Simulation summary

crystal & case & theory & remark & result \\
\hline
bilayer of GaSe-type GaInS2 (S-Ga-In-S from the bottom) on ZrS2 in AbC CaaC stacking & sites lettered from the bottom, anions in capitals, strained to a common lattice & rev-vdW-DF2 & not checked against measurements & energy relative to AbC AbbA stacking 76.62 meV per unit cell; van der Waals gap (distance between facing atomic planes) 3.585 angstrom; out-of-plane potential difference (top minus bottom, in vacuum) -232.2 mV \\
parallel bilayer of GaSe-type AlS on HfS2 in AbC CaaC stacking & sites lettered from the bottom, anions in capitals, strained to a common lattice & LDA & not checked against measurements & energy relative to AbC AbbA stacking 59.44 meV per unit cell; van der Waals gap (distance between facing atomic planes) 3.520 angstrom; out-of-plane potential difference (top minus bottom, in vacuum) 173.7 mV \\
bilayer of GaSe-type Ga2SSe (S-Ga-Ga-Se from the bottom) on ZrS2 in AbC CaaC stacking & sites lettered from the bottom, anions in capitals, strained to a common lattice & rev-vdW-DF2 & not checked against measurements; sensitive to the choice of valence shells & energy relative to AbC AbbA stacking 75.14 meV per unit cell; van der Waals gap (distance between facing atomic planes) 3.587 angstrom \\